Simulation summary

At the r2SCAN molecular dynamics level, a recoiling Ge atom in SiGe (F-43m) (bonded to 4 Si, 144-atom cell at 0 K, kicked along [0.32 -0.48 1], 26° from pointing at a bonded neighbour, on a line that passes 1.1 Å from the Si atom 2.2 Å ahead, one trajectory after a recoil of 17.2 eV) shows a time of the highest potential energy of 136.7 fs, a distance of the struck atom from its site (at the highest potential energy) of 3.51 Å, a closest Ge-Ge approach in the cell of 2.03 Å, a closest Ge-Si approach in the cell of 1.82 Å and a closest Si-Si approach in the cell of 2.28 Å.
At the r2SCAN molecular dynamics level, a recoiling O atom in HfO2 (monoclinic baddeleyite structure, axes a < b < c, β = 99°, bonded to 4 Hf, 192-atom cell at 0 K, kicked along [-1 0.34 0.28], 20° from pointing at a bonded neighbour, on a line that passes 0.7 Å from the Hf atom 2.0 Å ahead, one trajectory after a recoil of 29.7 eV) (remark: the pseudopotentials are a few % off in the closest collision) shows a time of the highest potential energy of 6.9 fs, a distance of the struck atom from its site (at the highest potential energy) of 1.06 Å, a closest Hf-Hf approach in the cell of 2.91 Å, a closest Hf-O approach in the cell of 1.30 Å and a closest O-O approach in the cell of 1.69 Å.
At the r2SCAN molecular dynamics level, a recoiling O atom in cubic MgO (Fm-3m) (PKA coordinated by 6 Mg, 184-atom supercell, 0 K, recoil about 3° off [110] and 44° from the direction to a bonded neighbor, impact parameter 0.2 Å with the O atom 3.0 Å ahead, single trajectory, PKA energy 20.6 eV) shows a time of the highest potential energy of 54.8 fs, a distance of the struck atom from its site (at the highest potential energy) of 2.92 Å, a closest Mg-Mg approach in the cell of 2.41 Å, a closest Mg-O approach in the cell of 1.54 Å and a closest O-O approach in the cell of 1.27 Å.
According to r2SCAN molecular dynamics, a recoiling Si atom in Si3N4 (β-Si3N4 structure, bonded to 4 N, 182-atom cell at 0 K, kicked along [-0.23 -0.31 0.54 1], 41° from pointing at a bonded neighbour, on a line that passes 0.8 Å from the N atom 3.8 Å ahead, one trajectory after a recoil of 56.3 eV) has a time of the highest potential energy of 60.9 fs, a distance of the struck atom from its site (at the highest potential energy) of 3.70 Å, a closest N-N approach in the cell of 2.09 Å, a closest N-Si approach in the cell of 1.31 Å and a closest Si-Si approach in the cell of 1.57 Å.
At the r2SCAN molecular dynamics level, a recoiling C atom in cubic SiC (F-43m) (PKA coordinated by 4 Si, 184-atom supercell, 0 K, recoil about 3° off [110] and 33° from the direction to a bonded neighbor, impact parameter 0.2 Å with the C atom 3.1 Å ahead, single trajectory, PKA energy 24.8 eV) shows a time of the highest potential energy of 44.7 fs, a distance of the struck atom from its site (at the highest potential energy) of 3.94 Å, a closest C-C approach in the cell of 1.16 Å, a closest C-Si approach in the cell of 1.32 Å and a closest Si-Si approach in the cell of 2.05 Å.
At the r2SCAN molecular dynamics level, a recoiling Si atom in cubic Si (Fd-3m) (struck atom bonded to 4 Si, 24.8 eV transferred, single event, 144 atoms per cell, 0 K, initial momentum along [0.33 0.32 1], 30° off the direction to a bonded atom, Si lying 2.0 Å downrange at a lateral offset of 1.2 Å) shows a time of the highest potential energy of 104.7 fs, a distance of the struck atom from its site (at the highest potential energy) of 4.51 Å and a closest Si-Si approach in the cell of 1.65 Å.
At the r2SCAN molecular dynamics level, a recoiling O atom in SiO2 (alpha-quartz phase, 2 bonds to silicon, simulation cell of 180 atoms at 0 K, initial velocity roughly 3° from straight away from a bond partner, 43° from head-on to a bonded neighbour and 109° from c, Si atom 1.2 Å forward along the launch line and 1.1 Å off it, one run with recoil energy 18.8 eV) shows a time of the highest potential energy of 44.1 fs, a distance of the struck atom from its site (at the highest potential energy) of 2.67 Å, a closest O-O approach in the cell of 1.74 Å, a closest O-Si approach in the cell of 1.29 Å and a closest Si-Si approach in the cell of 2.40 Å.
At the r2SCAN molecular dynamics level, a recoiling Ge atom in cubic Ge (Fd-3m) (struck atom bonded to 4 Ge, 13.1 eV transferred, single event, 144 atoms per cell, 0 K, initial momentum along [-1 -0.48 0.9], 16° off the direction to a bonded atom, Ge lying 2.4 Å downrange at a lateral offset of 0.7 Å) shows a time of the highest potential energy of 179.3 fs, a distance of the struck atom from its site (at the highest potential energy) of 1.78 Å and a closest Ge-Ge approach in the cell of 1.75 Å.